Simulation summary

r²SCAN predicts that Mg at the Σ13(510)[001] symmetric tilt GB in bcc Mo (Mo-site substitution, solute areal density 3.95 nm⁻²) has a minimum Mg-Mo distance of 3.00 Å, a minimum Mg-Mg distance of 3.15 Å, a net Bader charge of the Mg solute atom of 1.53 e and a segregation-induced normal expansion of the grain boundary, relative to the undecorated boundary of 0.19 Å.